DFT results

NaCa2IO6 (P21/c)
functional: r²SCAN+rVV10
net magnetization: 0.00 Bohr magnetons per atom